{"formula": "monoclinic InGaZnO₄", "sg": "P2/m", "case": "osmium replacing gallium, ordered cation arrangement, net magnetization 2 μB (q = +3), 1 μB (q = +2)", "xc": "DD-r2SCAN", "remark": "the carrier changes its orbital on the way; from an extrapolated curve; such barriers missed their lab check, and real ones can be far lower", "classical electron capture barrier at charge +3 from the configuration coordinate diagram [eV]": 0.56}